Crystal  Symmetry  Case  Functional  Remark  Result
SnGe₄STe₂Se₂  Pm, monoclinic  -  PET-OMat-S (machine-learned potential)  -  VRH shear modulus G 14.46 GPa; VRH Young's modulus 33.52 GPa; maximum zone-centre phonon frequency ω_max of the modelled cell 238.8 1/cm; ν_VRH 0.159; longitudinal sound velocity vl (polycrystalline) 2.597 km s⁻¹; aggregate shear-wave velocity VS 1.654 km s⁻¹
Zr₄SnSe₅Te₅  P3m1, trigonal  -  HSEsol  -  density of states N(E) averaged over approximately EF ± 0.4 eV 0.134 states/eV per atom
Co₂CuAl₃(101) surface  P4/mmm, tetragonal  5.4 Å thick  HSE12s  doubtful: the cells may be in different spin or electronic states, so their differences needn't come from the stated change  net magnetization 0.55 μB/atom
Nb₁₀CuRh  C2/m, monoclinic  -  DFT (LDA)  -  density of states N(E) averaged over approximately EF ± 0.4 eV 0.978 states/eV per atom